DFT results

Ta2AlLuO8 (Imm2, No. 44), fixed ScAlTa2O8 cell | HSE06 | mean distance to the nearest neighbour: 1.942 Å | mean distance from the Lu site to its 6 nearest neighbours: 2.134 Å
C14 zirconium dialuminide | HSEsol+SOC | calculated band gap: 0.0 eV; vs expt.: band gap 0 eV (a metal, no gap)
Mg3Pd2Ag3 (P-62m) | PBEsol | phonon-limited resistivity at 300 K: 5 μΩ cm
magnesium carbodiimide (I-4m2, No. 119) | AFQMC | cohesive energy: 5.285 eV/atom
Cd3SeTe2 (Pmm2, No. 25) | PBEsol | volume: 32 Å³/atom
V2Al3 (P4/m) | r²SCAN | resistivity from phonons at 300 K (in the basal plane): 41.36 μΩ cm | resistivity from phonons at 300 K (along c): 29.38 μΩ cm | electron-phonon coupling constant λ: 0.439 | electrons' mean free path at 300 K: 4.243 nm
NiCuSb (F-43m, No. 216) | MS2 | density of states within about 0.2 eV of the Fermi level: 0.465 states/eV per atom | mean Fermi velocity: 8.548 10⁵ m/s
Cr3N2 (R-3m), -0.8% uniaxial strain along [1-100] | r²SCAN | volume: 9 Å³/atom